* Sc3SiSe, thin film exposing the (100) face, about 15 Å thick (on the ordered crystal's own axes), with Fe for the outermost Sc: HSE06 (remark: doubtful) work function 4.24 eV
* CuAuAl2Se4 (I-4): SCAN volume 22.7 Å³/atom
* FeIr2Pt (I-4m2): r2SCAN net magnetic moment 0.91 μB/atom
* Ba3RuCu2O9 (P-3m1), neutral Cu vacancy, 30-atom cell: PBEsol (remark: doubtful) spin polarisation near the Fermi level 17.69 %, net spin moment of the cell 1.673 μB
* montroydite (HgO) (Pnma): r2SCAN+rVV10 onset of strong absorption (10 per μm) 2.806 eV, reflectance at 589 nm 21.77 %, refractive index at 589 nm 2.725, extinction coefficient at 589 nm 0.240, refractive index at 193 nm 1.835, extinction coefficient at 193 nm 1.052; vs experiment: refractive index = 2.5 (montroydite, at 589 nm)
* Sc5PS4 (Immm): HSE06 density of states within about 0.2 eV of the Fermi level 0.390 states/eV per atom
* Ti5Ge3 (Fmmm), neutral Ge vacancy (9-fold site), 32-atom cell: PBEsol density of states within about 0.4 eV of the Fermi level 1.093 states/eV per atom
* Hf3PtS8, neutral S vacancy (site 2 of 4) in a sheet, 36-atom cell: PBEsol ionization energy 5.76 eV